Computed values

Q: What does DFT (r2SCAN) give for AlSeF7 (space group P1) (no spin)?
A: The average volume per atom is 13.2 Å³ per atom.

Q: What does r2SCAN+U give for FeO4SiSr (space group #1)?
A: The density ρ is 4.29 g cm⁻³.

Q: What does r2SCAN+rVV10 give for AsFZr (space group #5)?
A: The magnetic moment is 0.00 μ_B/atom.

Task: estimate the hybrid DFT (HSE06) result for La2NiO6Sn (space group #14).
Answer: average volume per atom 12.9 Å³ per atom

Q: What does spin-polarised G₀W₀@HSE06 (with r2SCAN+U's spin-orbit coupling added) give for Cu2Cd3O5 (space group C2/c) (start: HSE06)?
A: The fundamental gap from one-shot GW on top of HSE06 including spin–orbit effects is 1.44 eV, the CBM spin splitting (G0W0+SOC, HSE06 starting point) is 0.18 eV and the onset of unoccupied d states measured from EC (G0W0+SOC, HSE06 starting point) is 1.75 eV.

Task: estimate the r2SCAN+rVV10 result for Ba2CaPb2Sn4 (space group #12).
Answer: density ρ 6.48 g cm⁻³, decomposition energy ΔEd (compound minus competing phases) 54 meV atom⁻¹, atomisation energy per atom 3.57 eV atom⁻¹ and DOS at the Fermi level 0.09 per eV per atom

Q: What does r2SCAN+U give for O6TaTi2 (space group #12)?
A: The energy gain of the lowest magnetic state found (collinear or noncollinear) over the trial's own order is 0.0 meV per magnetic atom, the energy gain of noncollinear order at fixed geometry is 0.0 meV per magnetic atom, the energy gain of noncollinear order over the lowest collinear state is 0.0 meV per magnetic atom, the stabilisation energy of non-coplanar magnetic order with respect to the lowest-energy planar or collinear order is 0.0 meV per magnetic atom, the stabilisation of the most favourable collinear or non-collinear magnetic structure with respect to FM is 2 meV per magnetic atom and the magnetisation μ₀M with spins free to rotate is 0.00 T.

Q: What does r2SCAN+rVV10 give for Co3S5Ti (space group #12)?
A: The E_f is -0.84 eV atom⁻¹.

Q: What does DFT (r2SCAN) give for the (0 1 -1) face of Rb2W2O3(O2)4·3H2O (space group #2)?
A: The surface energy γ is 0.14 J/m².

Q: What does DFT (r2SCAN) give for AuGaMn (space group #194)?
A: The E_f is -0.27 eV atom⁻¹.

Task: estimate the DFT-PBEsol result for CaNiN (space group P42/mmc).
Answer: shear modulus 60 GPa and E-modulus 154 GPa

Task: estimate the DFT (r2SCAN) result for LuAl3O6 (space group Pna21).
Answer: average volume per atom 10.4 Å³ per atom